Computed values

crystal  case  theory  remark  net Ir growth per cycle at 100 °C [atoms/nm²]  net Ir growth per cycle at 200 °C [atoms/nm²]  net Ir growth per cycle at 300 °C [atoms/nm²]  net Ir growth per cycle at 400 °C [atoms/nm²]
thermal ALD of Ir on Ir(111) from Ir(EtCp)(cod), then chd  doses: 10 Pa for 2 s then 100 Pa for 10 s, with 5 s purges, chd: 1,3-cyclohexadiene, cod: 1,5-cyclooctadiene  a mean-field microkinetic model on RPBE//rev-vdW-DF2 (worse than guessing on published processes)  this model missed its lab check; the model has no sink for the precursor's carbon, so any that stays limits growth; no growth of Ir; that may be false, as this functional puts deposition too far uphill  0.00  0.00  0.00  0.00